Computed values

formula  symmetry  system  functional  remark  result  observed
Ti4W5  P-3m1  -  DFT (PBEsol)  -  lowest optical phonon at the zone centre (negative if imaginary) 79.06 cm⁻¹  -
MgTaAu2  I4/mmm  -  HSE06 hybrid DFT  -  density of states within about 0.2 eV of the Fermi level 0.399 states/eV per atom; mean Fermi velocity 5.796 10⁵ m/s  -
Ba4Sr2Te5S  Cm  -  PET-OMat-S (machine-learned potential)  -  bulk modulus 31 GPa  -
SrAs2Sc2O7  R32  -  AM05  -  hole mass (harmonic mean over directions) 2.088 m_e  -
Pt2Si  Immm  same cell size and shape as Cu2Si  DFT (PBEsol)  -  lowest optical phonon at the zone centre (negative if imaginary) 122.4 cm⁻¹  -
Nb2Pb  I4/mmm  -  r2SCAN meta-GGA  without LO-TO splitting  highest zone-center phonon frequency 203 cm-1  -
TiN  Cm  -  r2SCAN meta-GGA  -  density 4.865 g/cm³; mean distance to the nearest neighbour 2.033 Å; lattice constant a 7.126 Å; lattice constant b 2.953 Å; lattice constant c 4.014 Å; β of the conventional cell 90.48 °  TiN (cubic, Fm-3m): density = 5.39 g/cm³ (298 K, from lattice constants)
Cd4TaNbN6  C2  -  HSE06 hybrid DFT  -  volume 15 Å³/atom  -
Ag2SrSnCl6  R3  -  HSE06 hybrid DFT  -  formation energy -1.3 eV/atom  -
CaTlSbI4Br2  C2  -  r2SCAN meta-GGA  -  formation energy -1.2 eV/atom  -
LaPtP  P63/mmc  -  DFT (PBEsol)  -  formation energy -1.4 eV/atom  -
rutile RuO2  -  under +1.12% shear between [100] and [001]  PBEsol+DMFT  -  largest lasting moment of a d shell in the paramagnet 0.663 μB; largest instantaneous moment of a d shell 1.664 μB; mass enhancement of the quasiparticles 1.685  -
Hf3C2N  P-3m1  -  r2SCAN meta-GGA  -  elastic constant C33 514.1 GPa; elastic constant C44 202.4 GPa; Poisson's ratio (Hill average) 0.187; longitudinal speed of sound in a polycrystal 6.358 km/s; transverse speed of sound in a polycrystal 3.943 km/s; elastic Debye temperature 561.9 K  -
Fr2KH3  I4/mmm  -  DFT (PBEsol)  -  volume 29 Å³/atom  -
Na2Li2CaP2  R-3m  uniaxial strain ∥ [1-100]: -1.6%  RS-DDH  -  theoretical smallest direct gap 2.141 eV  -
LaNiZnSi  R3m  same cell size and shape as LaNiZnAl  DFT (PBEsol)  -  resistivity from phonons at 300 K (in the basal plane) 58.62 μΩ cm; resistivity from phonons at 300 K (along c) 103.2 μΩ cm; electron-phonon coupling constant λ 1.004; electrons' mean free path at 300 K 2.610 nm  -
Cs2LiAlCl6  Fm-3m  at a pressure of 1.5 GPa  r2SCAN+D4  -  static dielectric constant 11  -
Hf2SnPtSe8  P2/m  [100] axis strained by +2.4%, remaining dimensions unchanged  SCAN+rVV10  -  density of states within about 0.4 eV of the Fermi level 0.219 states/eV per atom  -
ZnSiO3  Amm2  -  MACE-MPA-0+D3(BJ) (machine-learned potential)  without LO-TO splitting  highest zone-center phonon frequency 960 cm-1  -
ZrIrP  F-43m  -  r2SCAN+D3(BJ)+SOC  -  volume 18 Å³/atom  -
BaGaSiF  P4/nmm  on the lattice of BaAlSiF  HSE06 hybrid DFT  doubtful: a control may not isolate what it is meant to, or may not be quite as described; without LO-TO splitting  highest zone-center phonon frequency 314 cm-1  -
D022-Mn3Ga  -  uniaxial strain ∥ [001]: +2%  DFT (PBEsol)  -  lowest optical phonon at the zone centre (negative if imaginary) 162.1 cm⁻¹  -
CaHgI2  R-3m  +4.5% biaxial strain in the (11-20) plane  TASK  -  theoretical band gap 5.0 eV  -
Rh3Co  Pm-3m  -  HISS  doubtful; without LO-TO splitting  highest zone-center phonon frequency 222 cm-1  -